Computed values

With GGA-PBEsol, we obtain for the (11-20) surface of CuH in P63mc (8.5 Å film) an electron affinity χ of 3.82 eV.